Calculated properties

Within HSE06, Ge1 O8 Si1 Sr4 (No. 7) is found to have an energy of mixing from Sr2SiO4 and Sr2GeO4 in the P21/c structure of 4.110 meV/atom.